Calculated properties

[r2SCAN meta-GGA] γ′-Ni3Ti, (221) face, spin polarization neglected: work function = 4.38 eV
[r2SCAN meta-GGA] Ga4Y3Se (space group #166), (01-18) face: work function = 3.77 eV
[DFT (PBEsol)] Ru2NbTi (space group #225), (111) face: work function = 3.82 eV
[r2SCAN meta-GGA] IrZr5Sb3 (space group #193), (0001) face: work function = 3.35 eV
[r2SCAN meta-GGA] SnIn8O8 (space group #225), (331) face: work function = 4.36 eV
[r2SCAN meta-GGA] PtMn3 (space group #194), (10-11) face: work function = 3.95 eV
[DFT (PBEsol)] Cd3Pd2La (space group #191), (11-21) face: work function = 3.70 eV
[r2SCAN meta-GGA] TiMo2C2 (space group R-3m), (01-15) surface: work function = 4.19 eV
[r2SCAN meta-GGA] AlCo4Mn2Si (space group #166), (01-18) face: work function = 4.77 eV
[r2SCAN meta-GGA] Ni3Co (space group #194), (10-10) face: work function = 4.80 eV
[r2SCAN meta-GGA] Ta8MoGa2Ge (space group Cccm), (100) surface: work function = 4.25 eV
[r²SCAN+rVV10] NdHf3S6 (space group C2/m), (10-1) surface: work function = 3.77 eV
[r²SCAN+rVV10] SrBe2B (space group Cmmm), (001) surface: work function = 2.92 eV
[r2SCAN meta-GGA] Ru3BaGe2 (space group #191), (10-10) face: work function = 2.40 eV
[r2SCAN meta-GGA] BeV2Si3 (space group #20), (110) face: work function = 4.68 eV
[r2SCAN meta-GGA] Ga3Pt12Sb (space group #123), (001) face: work function = 4.27 eV